Task: estimate the r2SCAN result for a single C atom inserted into amorphous Ti47N33O20 (one supercell, lowest-energy site, neighbors Ti 2.04, Ti 2.11, Ti 2.12, Ti 2.18, Ti 2.21, Ti 2.24 Å) (remark: a most stable site has a host atom moved to another place, and a lower one may have been missed; a learned potential made the glass).
Answer: atoms-in-molecules (AIM) net charge on the C atom -2.02 e, approximate partial molar volume of carbon (per atom) 2.5 Å^3 and maximum host-atom displacement d_max (found for nitrogen) 2.80 Å

Q: What does LDA give for an antiparallel bilayer of H-WTe2 on HfS2 in AbC CbC stacking (stacking written from the bottom layer up, anion sites capitalized, lattice mismatch fully accommodated by strain) (remark: not checked against measurements; rough, as the gap is nearly or fully closed)?
A: The energy relative to AbC AcA stacking is 89.55 meV per unit cell, the interlayer spacing d (between the facing atomic planes) is 3.676 Å and the potential step ΔV (upper minus lower vacuum) is 513.4 mV.